HfS2Cl2 [No. 12] by rev-vdW-DF2 -> ΔH_f -1.56 eV per atom